Within DFT-LDA, In4Al2B2Sb7As (Amm2, #38) is found to have an energy of mixing from In2AlBSb4 and In2AlBAs4 in the Pmm2 structure of -6.403 meV/atom.